HSE06 + SOC predicts that holes in La2Ti2O5Se2 (C2/m) has an absolute Seebeck coefficient S(T = 900 K) at doping level N = 1e+18 cm⁻³ of 580 uV/K, an absolute Seebeck coefficient S(T = 900 K) at doping level N = 1e+19 cm⁻³ of 383 uV/K, an absolute Seebeck coefficient S(T = 900 K) at doping level N = 1e+20 cm⁻³ of 192 uV/K and an absolute Seebeck coefficient S(T = 900 K) at doping level N = 1e+21 cm⁻³ of 87 uV/K.

DFT (r2SCAN) gives rock-salt TiC a vibrational free energy F$_{vib}$ at T = 50 K of 84 meV/atom, a vibrational free energy F$_{vib}$ at T = 100 K of 83 meV/atom, a vibrational free energy F$_{vib}$ at T = 200 K of 79 meV/atom, a vibrational free energy F$_{vib}$ at T = 298 K of 70 meV/atom, a vibrational free energy F$_{vib}$ at T = 600 K of 8 meV/atom and a vibrational free energy F$_{vib}$ at T = 1000 K of -128 meV/atom.

DFT (r2SCAN) predicts that huntite-type TmAl$_3$(BO$_3$)$_4$ (for T = 300 K) has a median heat-carrier MFP of 18 nm, a κ-weighted median phonon speed of 3.2 km/s and a median relaxation time of heat-carrying phonons of 5.5 ps.

DFT (r2SCAN) predicts that LiScSi$_2$O$_6$ clinopyroxene (No. 15) has an optical dielectric constant of 2.97, a lattice contribution to the static dielectric constant of 5.39, a refractive index (RI) of 1.72, an optical birefringence of 0.014, a below-gap reflectance of 0.071 and an electronic polarizability volume of 10.5 Å³ per formula unit. Measurements on it find a refractive index of 1.702 (spodumene type, at 589 nm, least principal value).

DFT (r2SCAN) predicts that RbYbO$_2$ (No. 166) (for T = 300 K) has a median speed of heat-carrying phonons along the highest-κ direction of 1.8 km/s and a median phonon lifetime (heat-carrying modes, κ$_{max}$ direction) of 9.7 ps.

DFT (r2SCAN) gives Ta3Sb (Pm-3n) a mean vibrational wavenumber of the Ta sublattice of 136 cm^-1 and a mean vibrational wavenumber of the Sb sublattice of 161 cm^-1.

r²SCAN + SOC predicts that BaCuSeF (No. 129) has an intrinsic carrier density at 900 K of 2.9e+15 cm^-3.

DFT (r2SCAN) gives Sr3Ga3Ge2NbO14 (P321) (at 600 K) a cubic anharmonic force as a percentage of the harmonic force at classical thermal displacements of 23, a Γ$_{4ph}$ as a percentage of Γ$_{total}$ for heat-carrying phonons of 24 and a coherence contribution to lattice thermal conductivity in percent of 54.

DFT (r2SCAN) predicts that SrRh$_2$Sn$_2$ (No. 129) has a critical temperature for superconductivity with Coulomb parameter μ* = 0.10 of 0.39 K and a critical temperature for superconductivity with Coulomb parameter μ* = 0.16 of 0.00 K.

r²SCAN + SOC gives Tl$_2$Pt$_2$O$_7$ (No. 227) (remark: The undoped crystal's own electrons and holes change the coefficient by 10 μV/K or more up to 10¹⁹ per cm³ at 900 K, and the second set's often at heavier doping and lower temperature too. Those values hang on the gap, and on giving electrons and holes the same relaxation time. r2SCAN usually makes a gap too narrow. HSE06 gives these bands a gap of 1.70 eV) an intrinsic Seebeck coefficient at 600 K of -414 uV/K and an intrinsic Seebeck coefficient at 900 K of -313 uV/K.

r²SCAN+U predicts that VO (No. 59) (for T = 600 K) has a lattice thermal conductivity of 26 W m⁻¹ K⁻¹, a k$_L$ (no isotope scattering) of 26 W m⁻¹ K⁻¹, a κ$_L$ at 100 nm grain size of 17 W m⁻¹ K⁻¹, a lattice thermal diffusivity α$_L$ of 6.8 mm²/s, a ρc_v of 3.88 MJ/(m³ K) and a heat-capacity-weighted anharmonic phonon linewidth as a percentage of frequency of 1.5.

r²SCAN + SOC gives ordered CdSe$_{0.5}$S$_{0.5}$ (No. 156) an intrinsic conductivity per unit relaxation time (σ/τ) at T = 600 K of 4.7e-05 ×10¹⁸ per Ω m s and an intrinsic conductivity per unit relaxation time (σ/τ) at T = 900 K of 0.0038 ×10¹⁸ per Ω m s.

DFT (r2SCAN) predicts that Mn$_{23}$C$_6$ (No. 225) has a mean force-constant self-term for Mn of 186 N/m and a mean force-constant self-term for C of 146 N/m.

DFT (r2SCAN) predicts that Mg$_{14}$CdZnO$_{16}$ (No. 47) (remark: without LO-TO splitting) has a highest Γ-point phonon frequency of 647 cm^-1.

r²SCAN + SOC gives hole carriers in ordered BeSe$_{0.5}$S$_{0.5}$ (No. 122) an absolute Seebeck coefficient S(T = 300 K) at doping level N = 1e+18 cm⁻³ of 511 uV/K, an absolute Seebeck coefficient S(T = 300 K) at doping level N = 1e+19 cm⁻³ of 319 uV/K, an absolute Seebeck coefficient S(T = 300 K) at doping level N = 1e+20 cm⁻³ of 154 uV/K and an absolute Seebeck coefficient S(T = 300 K) at doping level N = 1e+21 cm⁻³ of 56 uV/K.

r²SCAN+rVV10 and r²SCAN gives ordered InAs$_{0.75}$P$_{0.25}$ (No. 25) a maximum longitudinal piezoelectric stress coefficient of 0.06 C/m2, a largest longitudinal piezoelectric modulus d of 0.8 pC/N, a largest piezoelectric shear constant d of 1.4 pC/N, a hydrostatic piezoelectric strain coefficient (magnitude) of 0.0 pC/N, a maximum longitudinal piezoelectric voltage coefficient g$_{33}$* of 6.1 mV m/N and a maximum thickness-mode electromechanical coupling coefficient k_t² of 0.0 %.